First-principles data

crystal & space group & case & functional & remark & result \\
\hline
BiB₂O₄F & P3₂, trigonal & tin replacing bismuth & HSE06 & - & transition level ε(1+/1-) measured from the VBM 2.76 eV; transition level ε(1+/1-) measured down from the CBM 3.19 eV \\
Na6(PO4)2·H2O & C2/c & (110) surface, ending in half a plane of O over half a plane of O and H & r2SCAN & - & surface energy 0.7 J/m^2 \\
Mg₆GeO₈(100) surface & Fm3̄m, cubic & Mg₂GeO₄-terminated, with O beneath and, on the other side, O-terminated, with Mg₄O₂ beneath & r2SCAN & - & mean E_surf 1.06 J/m^2; occupied surface-state level above the bulk VBM 0.30 eV; bulk CBM minus lowest unoccupied surface-state energy 0.49 eV; average tensile surface stress (τ_11 + τ_22)/2 2.7 N/m \\
PdP₂O₆(210) surface & Pmna, orthorhombic & terminated by half a layer of O, with PO beneath, from the bulk band edges & r2SCAN & - & ionisation energy 8.1 eV \\
Hf3ZrO8 & P-1 & interstitial Zr, in the growth that favours it most & r2SCAN with HSE06 band edges & further charges may be stable & charge-state -2 formation energy (E_F at the VB maximum) 15.21 eV \\
La2O2Se & P-3m1 & O vacancy & r2SCAN with HSE06 band edges & further charges may be stable & luminescence band width at room temperature for capture of an electron by the defect with charge +2 0.44 eV \\
Mg8Rh4B & Fd-3m & neutral Mg vacancy, site 48f at 0.42 0.12 0.12, Mg-rich & r2SCAN & - & E_form 2.1 eV \\
C₇H₃AgN₂O₆(001) surface & P2₁/c, monoclinic & O-terminated, with Ag beneath & r2SCAN+rVV10 & - & displacement of surface oxygen atoms away from the middle of the slab -0.02 Å \\
ordered Hf₀.₅Zr₀.₅O₂ & Pc, monoclinic & complex formed by tungsten replacing hafnium and strontium replacing hafnium, atomically ordered alloy & HSE06 & the host may rearrange around Sr_Hf–W_Hf(+3); the host may rearrange around Sr_Hf(+1) & binding energy of the complex for Sr_Hf¹⁺ + W_Hf²⁺ -> (Sr_Hf–W_Hf)³⁺ (positive means attraction) 0.20 eV \\
Cd₃BeS₄ & I4̄2m, tetragonal & sulfur antisite on the cadmium site, position 2a, x/a = 0, y/b = 0, z/c = 0 & HSE06 & - & transition level ε(1+/0) measured from the VBM 0.64 eV; transition level ε(1+/0) measured down from the CBM 2.06 eV; transition level ε(0/1-) measured from the VBM 1.90 eV; transition level ε(0/1-) measured down from the CBM 0.80 eV; transition level ε(1-/2-) measured from the VBM 2.04 eV; transition level ε(1-/2-) measured down from the CBM 0.67 eV \\
ZnTi₃N₂(0001) surface & P6₃/mmc, hexagonal & Ti-terminated, with N beneath & r2SCAN & - & vacuum work function 4.8 eV \\
TlTaS₃ & Pnma, orthorhombic & gadolinium replacing thallium & r2SCAN with HSE06 band edges & further charges may be stable; 4f levels left out & transition level ε(2+/1+) measured down from the CBM 0.02 eV; transition level ε(1+/0) measured down from the CBM 0.00 eV \\
ordered In₀.₇₅Al₀.₂₅Sb(101) surface & I4̄2m, tetragonal & terminated by half a layer of Sb, with In beneath, from the bulk band edges & r2SCAN+rVV10 & - & ionisation energy 4.5 eV \\
Y₆SbO₁₂(213̄4) surface & R3̄, rhombohedral & YO₃-terminated, with Y₄SbO₆ beneath & r2SCAN & - & mean tensile surface stress (τ_11 + τ_22)/2 0.6 N/m \\
wurtzite GaN & P63mc & Be on Ga's site next to a vacancy of Ga & HSE06 & Be_Ga–v_Ga(0) can rearrange into a lower defect; Be_Ga–v_Ga can rearrange into a lower defect & transition level ε(0/1-) measured from the VBM 1.06 eV; transition level ε(0/1-) measured down from the CBM 2.14 eV \\
LiCuVO₄ (lithium copper vanadate) & Imma, orthorhombic & (121) face, O-terminated, with half a layer of Li and 3 O beneath, from the bulk band edges & HSE06 & - & ionisation energy 7.8 eV \\
Ag₂Cu(NO₃)₄(100) surface & P1̄, triclinic & terminated by half a layer of O, with NO (out of NO₃) and O beneath, from the bulk band edges & HSE06 & - & ionisation energy 8.4 eV \\
La₅NiGa₂(100) surface & Pbam, orthorhombic & La-terminated, with La and Ga beneath & r2SCAN & - & mean tensile surface stress (τ_11 + τ_22)/2 1.1 N/m \\
Ti₂VIn(101) surface & P4/mmm, tetragonal & terminated by half a layer of V, with Ti beneath & r2SCAN & - & surface energy 1.9 J/m^2 \\
Sr₂FeTaO₆(101̄) surface & P2₁/c, monoclinic & terminated by half a layer of O, with half a layer of O and O beneath & r2SCAN+U & - & occupied surface-state level above the bulk VBM 0.60 eV; bulk CBM minus lowest unoccupied surface-state energy 0.21 eV; mean tensile surface stress (τ_11 + τ_22)/2 0.3 N/m \\
Li₂PdO₂ & Immm, orthorhombic & interstitial hydrogen & r2SCAN with HSE06 band edges & - & unpaired-spin count for q = +1 0.00; unpaired-spin count for q = 0 1; unpaired-spin count for q = -1 2 \\
In2O3 & - & Sn migration by the vacancy mechanism, bixbyite, on In's site, paired with a vacancy of In, charge -2 & RPA+ on r2SCAN's orbitals & this method missed its lab check & activation energy for 3D migration 2.78 eV \\
Pb₂O₃ (dilead trioxide) & P2₁/c, monoclinic & carbon replacing oxygen, 4e (0.06, 0.07, 0.36), μ_i from equilibrium with the host's decomposition phases & r2SCAN with HSE06 band edges & further charges may be stable & charge-state +4 formation energy (E_F at the VB maximum) 6.31 eV; charge-state +3 formation energy (E_F at the VB maximum) 6.72 eV; charge-state +2 formation energy (E_F at the VB maximum) 7.30 eV; charge-state 0 formation energy (E_F at the VB maximum) 9.61 eV; charge-state -1 formation energy (E_F at the VB maximum) 10.78 eV; charge-state -2 formation energy (E_F at the VB maximum) 12.05 eV \\
Ca₃Fe₃N₅(101̄) surface & P1̄, triclinic & Ca-terminated, with Fe beneath & r2SCAN & - & calculated surface bandgap E_g 0.21 eV \\
Gd3CuO6 & P-1 & neutral Cu vacancy, Cu-rich & r2SCAN & - & E_form 4.5 eV \\
ordered Cd₀.₂Zn₀.₈Te₀.₈Se₀.₂ & Imm2, orthorhombic & vacant cadmium site & r2SCAN+rVV10 with HSE06 band edges & further charges may be stable & transition level ε(1-/2-) measured from the VBM 0.66 eV; transition level ε(1-/2-) measured down from the CBM 1.37 eV \\
strontianite (SrCO3) & Pnma & (101) surface, ending in 2 O over SrC & r2SCAN & - & occupied surface-state level above the bulk VBM 0.31 eV; mean tensile surface stress (τ_11 + τ_22)/2 0.2 N/m \\
ordered In₀.₅Al₀.₅N & Pmc2₁, orthorhombic & nitrogen antisite on the aluminum site & r2SCAN with HSE06 band edges & - & transition level ε(1+/0) measured from the VBM 1.48 eV; transition level ε(1+/0) measured down from the CBM 1.02 eV; transition level ε(0/2-) measured from the VBM 2.44 eV; transition level ε(0/2-) measured down from the CBM 0.07 eV \\
Ba₂VN₃ & Cmce, orthorhombic & interstitial nitrogen, under the most favorable growth conditions for the defect & r2SCAN with HSE06 band edges & further charges may be stable & midgap formation energy 1.88 eV \\
Ga2SbAs & I-42d & O on Sb's site, in the growth that favours it most & r2SCAN+rVV10 with HSE06 band edges & further charges may be stable & midgap formation energy 2.48 eV \\
β-gallium sesquioxide & - & complex formed by lithium replacing gallium and carbon replacing oxygen & r2SCAN & C_O–Li_Ga(+4) has rearranged away from the named sites & transition level ε(4+/2+) measured from the VBM 1.81 eV \\
Ni₂Te₃ & R3̄m, rhombohedral & - & r2SCAN+rVV10 & - & layer thickness between outermost atomic planes 6.23 Å; relaxation strain of the exfoliated layer -4.2 %; bulk interlayer spacing 8.50 Å; shortest distance between atoms in adjacent layers 3.49 Å \\